Simulation summary

[PBEsol] cubic CsLi3Ta4S12 in Im-3, #204: formation energy from the elements = -1.01 eV atom⁻¹